Computed values

Q: What does HSE06 give for Hf₂TiO₆ (Pbcn)?
A: The computed direct band gap is 5.15 eV and the computed fundamental gap including spin–orbit effects is 5.12 eV.

Task: estimate the HSE06 result for GeB₄O₇ (Pmn2₁).
Answer: computed direct band gap 6.23 eV, crystal density 3.82 g/cc and E_hull (compound itself excluded from the hull) 39 meV atom⁻¹